PBEsol + dilute-defect thermodynamics with r2SCAN vibrations gives a Si self-interstitial in cubic nickel silicide Ni3Si (Pm-3m) (Si-Ni dumbbell on Ni's site, oriented about ⟨100⟩) (remark: not checked against measurements; uses lower magnetic states in which it wasn't relaxed) a base-10 logarithm of the equilibrium number of defects per lattice site at 400 °C in the stoichiometric compound of -29.5, a log10 c_eq (per lattice site) at 400 °C, Ni-rich by 0.2 at.% of -33.8 and a log10 c_eq (per lattice site) at 400 °C, Si-rich by 0.2 at.% of -25.2. r2SCAN + dilute-defect thermodynamics with r2SCAN vibrations gives interstitial Y in Al2Y (Fd-3m) (in an open site, not as a dumbbell, lowest such form found) (remark: not checked against measurements) a base-10 logarithm of the equilibrium number of defects per lattice site at 400 °C in the stoichiometric compound of -43.3, a log10 c_eq (per lattice site) at 400 °C, Al-rich by 0.2 at.% of -49.8 and a log10 c_eq (per lattice site) at 400 °C, Y-rich by 0.2 at.% of -36.2. r2SCAN + dilute-defect thermodynamics with r2SCAN vibrations predicts that Zr on the Al site in hexagonal Zr-Al compound Zr4Al3 (P6/mmm) (remark: not checked against measurements; uses lower magnetic states in which it wasn't relaxed) has a base-10 logarithm of the equilibrium number of defects per lattice site at 400 °C in the stoichiometric compound of -10.9, a log10 c_eq (per lattice site) at 400 °C, Al-rich by 0.2 at.% of -19.1 and a log10 c_eq (per lattice site) at 400 °C, Zr-rich by 0.2 at.% of -2.7. RPBE + dilute-defect thermodynamics with r2SCAN vibrations gives an Al self-interstitial in orthorhombic Cu-Al compound Cu3Al (Pmmn) (in an open site, not as a dumbbell, lowest such form found, with the a axis shorter than b) (remark: not checked against measurements) a base-10 logarithm of the equilibrium number of defects per lattice site at 400 °C in the stoichiometric compound of -20.9, a log10 c_eq (per lattice site) at 400 °C, Al-rich by 0.2 at.% of -20.8 and a log10 c_eq (per lattice site) at 400 °C, Cu-rich by 0.2 at.% of -21.1. PBEsol + dilute-defect thermodynamics with r2SCAN vibrations gives an Al self-interstitial in orthorhombic Zr-Al compound ZrAl (Cmcm) (in an open site, not as a dumbbell, lowest such form found) (remark: not checked against measurements) a base-10 logarithm of the equilibrium number of defects per lattice site at 400 °C in the stoichiometric compound of -18.2, a log10 c_eq (per lattice site) at 400 °C, Al-rich by 0.2 at.% of -15.4 and a log10 c_eq (per lattice site) at 400 °C, Zr-rich by 0.2 at.% of -21.1. r2SCAN + dilute-defect thermodynamics with r2SCAN vibrations predicts that a La-site vacancy in tetragonal lanthanum silicide LaSi2 (I4_1/amd) (remark: this method missed its lab check on diffusion in compounds) has a base-10 logarithm of the equilibrium number of defects per lattice site at 400 °C in the stoichiometric compound of -6.1, a log10 c_eq (per lattice site) at 400 °C, La-rich by 0.2 at.% of -13.3 and a log10 c_eq (per lattice site) at 400 °C, Si-rich by 0.2 at.% of -2.5. RPBE + dilute-defect thermodynamics with r2SCAN vibrations predicts that a Re-site vacancy in tetragonal Re-Al compound Re2Al (I4/mmm) (remark: the same calculation in r2SCAN missed its lab check on diffusion in compounds) has a base-10 logarithm of the equilibrium number of defects per lattice site at 400 °C in the stoichiometric compound of -17.1, a log10 c_eq (per lattice site) at 400 °C, Al-rich by 0.2 at.% of -14.8 and a log10 c_eq (per lattice site) at 400 °C, Re-rich by 0.2 at.% of -19.4. r2SCAN + dilute-defect thermodynamics with r2SCAN vibrations predicts that Lu on Al's site paired with interstitial Al in Al2Lu (Fd-3m) (lowest such form found) (remark: not checked against measurements) has a base-10 logarithm of the equilibrium number of defects per lattice site at 400 °C in the stoichiometric compound of -33.5, a log10 c_eq (per lattice site) at 400 °C, Al-rich by 0.2 at.% of -39.4 and a log10 c_eq (per lattice site) at 400 °C, Lu-rich by 0.2 at.% of -27.5. RPBE + dilute-defect thermodynamics with r2SCAN vibrations predicts that Si vacancy in VSi2 (P6222) (remark: the same calculation in r2SCAN missed its lab check on diffusion in compounds) has a base-10 logarithm of the equilibrium number of defects per lattice site at 400 °C in the stoichiometric compound of -13.5, a log10 c_eq (per lattice site) at 400 °C, Si-rich by 0.2 at.% of -18.8 and a log10 c_eq (per lattice site) at 400 °C, V-rich by 0.2 at.% of -9.8. r2SCAN + dilute-defect thermodynamics with r2SCAN vibrations predicts that an Al-site vacancy in hexagonal Al-W compound Al5W (P6_322) (site of multiplicity 2 and symmetry 3.2, lowest such form found) (remark: this method missed its lab check on diffusion in compounds) has a base-10 logarithm of the equilibrium number of defects per lattice site at 400 °C in the stoichiometric compound of -12.4, a log10 c_eq (per lattice site) at 400 °C, Al-rich by 0.2 at.% of -13.7 and a log10 c_eq (per lattice site) at 400 °C, W-rich by 0.2 at.% of -10.8. RPBE + dilute-defect thermodynamics with r2SCAN vibrations gives a Ni self-interstitial in trigonal Ni-Al compound Ni2Al3 (P-3m1) (in an open site, not as a dumbbell, lowest such form found) (remark: not checked against measurements) a base-10 logarithm of the equilibrium number of defects per lattice site at 400 °C in the stoichiometric compound of -3.9, a log10 c_eq (per lattice site) at 400 °C, Al-rich by 0.2 at.% of -4.8 and a log10 c_eq (per lattice site) at 400 °C, Ni-rich by 0.2 at.% of -2.5. RPBE + dilute-defect thermodynamics with r2SCAN vibrations gives a Si self-interstitial in orthorhombic hafnium silicide HfSi2 (Cmcm) (in an open site, not as a dumbbell, lowest such form found) (remark: not checked against measurements) a base-10 logarithm of the equilibrium number of defects per lattice site at 400 °C in the stoichiometric compound of -22.6, a log10 c_eq (per lattice site) at 400 °C, Hf-rich by 0.2 at.% of -25.2 and a log10 c_eq (per lattice site) at 400 °C, Si-rich by 0.2 at.% of -21.4. PBEsol + dilute-defect thermodynamics with r2SCAN vibrations predicts that an Al self-interstitial in tetragonal Os-Al compound Os2Al3 (I4/mmm) (Al-Al dumbbell on Al's site, oriented about ⟨010⟩) (remark: not checked against measurements; uses lower magnetic states in which it wasn't relaxed) has a base-10 logarithm of the equilibrium number of defects per lattice site at 400 °C in the stoichiometric compound of -36.8, a log10 c_eq (per lattice site) at 400 °C, Al-rich by 0.2 at.% of -33.5 and a log10 c_eq (per lattice site) at 400 °C, Os-rich by 0.2 at.% of -40.1. RPBE + dilute-defect thermodynamics with r2SCAN vibrations gives an Al-site vacancy in tetragonal Cu-Al compound CuAl2 (I4/mcm) (remark: the same calculation in r2SCAN missed its lab check on diffusion in compounds) a base-10 logarithm of the equilibrium number of defects per lattice site at 400 °C in the stoichiometric compound of -8.0, a log10 c_eq (per lattice site) at 400 °C, Al-rich by 0.2 at.% of -8.4 and a log10 c_eq (per lattice site) at 400 °C, Cu-rich by 0.2 at.% of -7.6.